DFT results

Within rev-vdW-DF2, the band of the torsion of OH bonded to Si (mixed with the bend of HfH bonded to five C, N and O; the lower in wavenumber of 2 such; one mode per cell) at the reacting site after the step O-Hf(C5H5)(NMe2)2* → O-HfH(C5H5)(NMe2)* + MeN=CH2 (earlier: HfCp(NMe2)3 binds at O-H and loses NMe2 as HNMe2) on alpha-cristobalite SiO2 (101) surface carrying 4.9 × 10¹⁴ single silanols/cm² (1.6 nm² supercell) (remark: not checked against measurements; the product may have lower forms; less sure, as it couples to atoms that were held) is found to have an absolute IR intensity A per cell (E-field perpendicular to the surface) of 15 km/mol.
Within GGA-PBEsol, the band of the wag of H bonded to two Si (mixed with the rock of SiH2 bonded to Ge and Si; wag of SiH2 bonded to Si; one mode per cell) at the reacting site after the step Si2H6(g) → Si2H5* + H* (at the two atoms of one dimer (bare Si and bare Ge)) on clean Si(001)-2×1 (2.4 nm² cell) (remark: not checked against measurements; the product may have lower forms) is found to have an absolute IR intensity A per cell (E-field perpendicular to the surface) of 1.5 km/mol.
The band of the symmetric N-H stretch of hydrogen-bonded NH2 bonded to Si (one mode per cell) at the reacting site after the step N-H* + Hf(MeCp)2Me(OMe) → N-Hf(MeCp)2(OMe)* + CH4 on β-Si3N4(0001) with NH2 and NH coverages of 6.0 and 6.0 nm⁻² (1.5 nm² supercell) was studied in GGA-PBEsol (remark: not checked against measurements; the product may have lower forms; rough, from few k-points), where its in-plane infrared intensity I_x + I_y per cell equals 440 km/mol.